Within LAK, Pt6LiPd3 [No. 6] is found to have an electronic density of states near the Fermi level (within about 0.4 eV) of 1.087 states/eV per atom.
HfZr3Au6In6 [Fmm2] was studied in r2SCAN meta-GGA, where its electronic density of states near the Fermi level (within about 0.4 eV) equals 0.593 states/eV per atom.
Within LAK, a neutral Ir vacancy in Ir (iridium) (27-atom supercell) (remark: doubtful: the average over energy may be far from the value at the Fermi level itself, and can even change the other way) is found to have an electronic density of states near the Fermi level (within about 0.4 eV) of 0.920 states/eV per atom.
A C dopant on a N site (site 4 of 4) in HfZr5N6 [No. 47] (1-in-12 replacement) was studied in DFT (PBEsol), where its electronic density of states near the Fermi level (within about 0.4 eV) equals 0.295 states/eV per atom.
Within DFT (PBEsol), a neutral N interstitial in delta-titanium(II) hydride (48-atom supercell) is found to have an electronic density of states near the Fermi level (within about 0.4 eV) of 0.441 states/eV per atom.
Zr substituting for Hf (site 1 of 2) in Hf3Ti2N5 [R-3m] (16.7% Zr) was studied in DFT (PBEsol), where its electronic density of states near the Fermi level (within about 0.4 eV) equals 0.375 states/eV per atom.
ordered Zr0.5Ti0.5Si2 [No. 13] was studied in r2SCAN meta-GGA, where its electronic density of states near the Fermi level (within about 0.4 eV) equals 0.339 states/eV per atom.
Within PBE+D3(BJ), Ga2Al2N3P [No. 156] is found to have an electronic density of states near the Fermi level (within about 0.4 eV) of 0.071 states/eV per atom.